Computed values

| formula | space group | system | method | result |
|---|---|---|---|---|
| In1 Ni1 Sn1 | Imma, orthorhombic | - | DFT-r2SCAN | DOS within ~0.2 eV of E_F 0.442 states/eV per atom; Drude ħω_p (rms average over x, y and z) 6.100 eV; ρ × λ (directional average) 11.40 10⁻¹⁶ Ω m² |
| scandium monogermanide | Cmcm, orthorhombic | -0.8% (001) biaxial strain | PET-MAD-S 1.6 (machine-learned potential) | volume 19 Å³/atom |
| As1 Ga2 In1 Sb2 | P3m1, trigonal | -3% (10-10) biaxial strain | MACE-MPA-0 (machine-learned potential) | ΔE vs. the undeformed cell 14.75 meV/atom; average in-plane normal stress (+ tensile, − compressive) -2.649 GPa |
| YAgSe2 | C2/m | - | DFT-PBEsol | shear sound speed (polycrystalline) 1.833 km s⁻¹; Debye temperature from elastic constants 209.4 K |